Simulation summary

PdNiGe2 (Pmc21), (010) surface, 12.0 Å film | PBEsol | WF 4.3 eV
hexagonal SnCu3 (P63/mmc), (0001) slab, thickness t = 6.4 Å | PBEsol | WF 4.7 eV
trigonal InScNBi (P3m1), (11-20) slab, thickness t = 3.6 Å | revPBE (remark: doubtful: the cells may differ in a second way, such as a distortion that only some of them made, so their differences needn't come from the stated change) | WF 3.6 eV
orthorhombic PtSi (Pnma), (100) slab, thickness t = 8.4 Å | PBEsol | WF 5.0 eV; vs lab value: PtSi (Pnma): work function = 4.97 eV
cubic SrSi2 (P4332), (001) slab, thickness t = 8.1 Å | PBEsol | WF 3.6 eV
FeSi-type RuSi (P213), (001) slab, thickness t = 7.0 Å | HSEsol (remark: doubtful: the k-mesh, or the interpolation on it, may be too coarse) | WF 4.8 eV
orthorhombic AuNi2Ir (Pmmm), (110) slab, thickness t = 8.7 Å | LDA (remark: doubtful) | WF 5.6 eV
monoclinic TiWO4 (P21/c), (001) slab, thickness t = 7.5 Å | PBE | WF 4.2 eV
orthorhombic TiTaO4 (Cmmm), (010) slab, thickness t = 6.8 Å | PBE | WF 3.9 eV
TiNb3Ru6Al2 (P-3m1), (10-10) surface, 7.5 Å film | rev-vdW-DF2 | WF 4.2 eV
CdLi, (111)-cut slab, ~8 Å thick, outermost Cd replaced by Zn | PBE+D3(BJ) | WF 2.7 eV
TaW2MoN4 (P3m1), (11-20) surface, 7.2 Å film | PBE | WF 4.3 eV
hexagonal BiIn2 (P63/mmc), (10-10) slab, thickness t = 9.5 Å | LDA | WF 4.2 eV
orthorhombic LiHgTe (Pnma), (100) slab, thickness t = 11.8 Å | PBEsol (remark: doubtful: the cells may differ in a second way, such as a distortion that only some of them made, so their differences needn't come from the stated change) | WF 4.7 eV
orthorhombic SnCa2, (001) slab, thickness t = 9.6 Å | PBE | WF 3.1 eV
hcp Tc (P63/mmc), (10-10) slab, thickness t = 7.1 Å | PBEsol | WF 4.6 eV; vs lab value: Tc (P63/mmc): work function = 4.88 eV (polycrystal)